Task: estimate the DFT-r2SCAN result for ScCoNiIn (F-43m, No. 216).
Answer: ε′(633 nm) 2.9 and Im(ε) at 633 nm 18